Computed values

bare (111)-oriented rhodium surface, C atom (in C6H18N3Si; bonded to 3 H and N; C-N 1.47 Å; one of 5 alike) of reacted SiH(NMe2)3 (split into C6H18N3Si (on Rh) and H (on Rh)), coverage 1.01 × 10¹⁴ cm⁻² by r2SCAN ΔSCF on r2SCAN+rVV10 geometries (remark: not checked against measurements; other products may be lower) -> ΔEB(C 1s) relative to gas-phase 3DMAS (C bound to 3 H and N), with Φ of the adsorbate-free surface added to the adsorbate's EB -0.46 eV, initial-state part of the C 1s shift (relative to C bonded to 3 H and N in gaseous SiH(NMe2)3, after adding the adsorbate-free surface's work function) 1.82 eV, final-state (screening) part of the C 1s shift (relative to C bonded to 3 H and N in gaseous SiH(NMe2)3, after adding the adsorbate-free surface's work function) -2.28 eV
fluorinated monoclinic HfO2(-111) with a surface F density of 18.3 × 10¹⁴ cm⁻², surface Hf atom (bonded to 4 F and 4 O; 2.2 Å below the adsorbate-free surface's top heavy atom) beside intact adsorbed HCOOH, coverage 0.76 × 10¹⁴ cm⁻² by r2SCAN+rVV10 (remark: the surface is metastable, as it has a lower form; a bond of the surface opens) -> minimum Hf–F bond length 1.89 Å, longest Hf–F bond 2.25 Å, minimum Hf–O bond length 2.09 Å, longest Hf–O bond 2.42 Å
germanium, Ti at a substitutional site by DD-RSH-CAM (remark: an unsure finite-size correction; a charge may not be stable; unreliable, as a larger cell changes the relaxation energy greatly; this method missed its lab check on levels) -> relaxation energy for hole capture in charge state -1 0.08 eV
substitutional Ga atom in the top layer of Ru(0001) by rev-vdW-DF2 (remark: this method missed its lab check on pure metals) -> energy change on replacing one ruthenium atom with gallium drawn from gaseous GaH3 less 3/2 H2, the removed atom going to solid ruthenium -3.02 eV, segregation energy E_seg with respect to the same type of site at a depth of 4.2 Å (negative if this site is favoured) -1.54 eV
amorphous Ga2O3, O atom (bonded to 3 Ga; 2.56 Å from the defect) at an O vacancy holding two H (charge 0; as two H on metals; the missing O was bonded to 3 Ga; nearest metals Ga at 1.7 Å, Ga at 1.9 Å, Ga at 2.1 Å, Ga at 2.9 Å and Ga at 3.2 Å) by HSE06 on r2SCAN geometries (remark: such values missed their lab check; a learned potential made the glass) -> ¹⁷O quadrupole coupling C_Q (eQV_zz/h) 6.93 MHz
aqueous-phase scission of the indium–oxygen bond in In(OH)F(H2O)-OIn(OH)2(H2O) (a molecular model for In2O3) by HCl, 3 additional H2O treated explicitly, pre-associated etchant at 1 mol dm⁻³, initial addition of the new group to the metal as an alternative to the lowest route found by LC-ωPBE-D3(BJ)/SMD//B3LYP-D4 (remark: this method missed its lab check; the metal has fewer neighbors than in many solids, so may react far more easily than its film; the metal may hold too few waters; ωB97M-V's barriers on metals are below measured ones; forms with a further bridge, which can be much lower, were left out) -> Gibbs energy of activation at 25 °C taken as the largest increase from the reactants or any preceding minimum 43.2 kJ mol⁻¹
pristine RuAl(110), C atom (bonded to H and 2 C, and to Ru of the surface) of intact adsorbed acetylacetone (enol), coverage 1.00 × 10¹⁴ cm⁻² by PBEsol ΔSCF on r2SCAN+rVV10 geometries (remark: its lab check passed, but had no case like this) -> C 1s XPS peak position on a Fermi-referenced binding-energy scale calibrated with one measured line 284.41 eV
amorphous mixed oxide of indium, gallium and zinc in the atomic proportions 1:1:4, O atom (bonded to 2 In and 1 Zn; 3.35 Å from the defect) at interstitial H (charge +1; as a hydroxyl; nearest metals Ga at 2.4 Å, Zn at 2.6 Å, In at 2.6 Å, Ga at 3.1 Å and Ga at 3.5 Å) by HSE06 on r2SCAN geometries (remark: such values missed their lab check; a learned potential made the glass) -> ¹⁷O quadrupole coupling C_Q (eQV_zz/h) 6.33 MHz
NiAl (Pm-3m), free-standing 3.06 nm thick (111) film, 37 atomic layers, both faces Al-terminated, 300 K, current along [10-1], by projection on atomic spheres by DFT-r2SCAN -> fraction of the ballistic conductance carried by layer 19 from the top (Al) 0.5 %
boron arsenide (F-43m, cubic), Lomer dislocation, Burgers vector 1/2⟨110⟩, line along ⟨110⟩, glide plane (001), core structure: 5/7 ring, dipole array with cores 16 Å apart by dielectric-dependent r2SCAN hybrid on r2SCAN geometries (remark: not checked against measurements; the crystal between the cell's cores is strongly sheared) -> E/L (core + elastic), As/B core average 1.782 eV/Å
amorphous mixed oxide of indium, gallium and zinc in the atomic proportions 4:2:3, O atom (bonded to 1 In, 1 Ga and 1 Zn; 3.48 Å from the defect) at an O vacancy holding one H (charge -1; as H on metal; the missing O was bonded to 2 In and 1 Ga; nearest metals In at 1.9 Å, In at 2.1 Å, Ga at 2.9 Å, In at 3.1 Å and Ga at 3.2 Å) by HSE06 on r2SCAN geometries (remark: such values missed their lab check; a learned potential made the glass; it may ionize in a larger cell; metals trap two of the electrons, and in HSE06 such forms are almost never as stable as charge +1; includes a lasting rearrangement of the glass) -> ¹⁷O quadrupole coupling C_Q (eQV_zz/h) 4.38 MHz
(Zn, Ta) co-doped anatase TiO2 (1 Zn_Ti + 2 Ta_Ti in 8 f.u.), configuration: lowest energy found, stress: zero, space group: Cm, axes: ideal anatase with a ≤ b by DFT-PBEsol (remark: not checked against measurements) -> lattice constant a 3.789 Å, unit cell parameter b 3.804 Å, unit cell parameter c 9.865 Å, formula unit volume Vfu 35.55 Å³, max. cell-angle deviation from 90° 0.1 degrees